monoclinic ordered YOI0.5Br0.5 [C2/m, #12]
functional: DFT (LDA)
remark: doubtful: it includes the strain energy of another functional's geometry
energy of mixing from YOBr and YOI in the R-3m structure: -3.257 meV/atom